Computed values

DFT-PBEsol predicts that CoV2Se4 (No. 12) has a density of states N(E) averaged over approximately EF ± 0.2 eV of 0.721 states/eV per atom.
PBE+D2 gives the YB4 (100) surface (No. 127) (14.0 Å thick film) a calculated band gap of 0.00 eV. Experiment gives bulk YB4 (tetragonal, P4/mbm) a band gap of 0 eV (a metal, no gap).
DFT-PBEsol predicts that CrFe4 (C2/m) has a density of states N(E) averaged over approximately EF ± 0.2 eV of 0.947 states/eV per atom, a spin polarisation near the Fermi level of 27.03 % and a largest local magnetic moment (spin contribution) of 2.125 Bohr magnetons.
LAK predicts that the Ga2AlAs3 (100) surface (No. 119) (6.1 Å thick film) has a CBM depth below vacuum of 4.66 eV.
WC predicts that As substituting for O (site 3 of 8) in SiO2 (P1) (1 in 16) has a total spin magnetic moment of the cell of 1 Bohr magnetons and a largest local magnetic moment (spin contribution) of 0.324 Bohr magnetons.
DFT-PBE gives Cs2HI (No. 127) a bulk modulus of 8 GPa.
PBE+D3(BJ) gives Bi(Te) (6-fold site) in InSbSTe2 (No. 160) (substituted fraction x = 1/14) a substitution energy of 0.94 eV.
revPBE gives the fluorite-type CoSi2 (111) surface (9.2 Å thick film) a work function φ of 5.08 eV. In experiments on CoSi2 (Fm-3m), the work function is 4.4 eV.